Within r2SCAN+SOC, Ca4Y3ScTe8 [R-3m] is found to have an average DOS within approximately ±0.4 eV of the Fermi level of 0.481 states/eV per atom.
A neutral zirconium interstitial (Zr_i) in tetragonal LaY14Zr [P4/mmm] (calculated in a cell of 32 atoms) was studied in mTASK, where its average DOS within approximately ±0.4 eV of the Fermi level equals 1.216 states/eV per atom.